Calculated properties

At the optPBE-vdW level, YAuP in P$\bar{6}$m2, no. 187 shows a DOS within ~0.2 eV of E$_F$ of 0.546 states/eV per atom, a mean magnitude of the group velocity on the Fermi surface of 4.557 10⁵ m/s, a polarization-averaged intraband plasma energy of 4.095 eV, a basal-plane Drude plasma energy ħω_p of 4.013 eV, a c-axis Drude plasma frequency of 4.255 eV and a ρ × λ (directional average) of 14.46 10⁻¹⁶ Ω m².
According to SevenNet-0 (machine-learned potential), GaAl3N3As in Cm (at 2 GPa) (remark: without LO-TO splitting) has an ω$_{max}$(Γ) of 594 cm-1.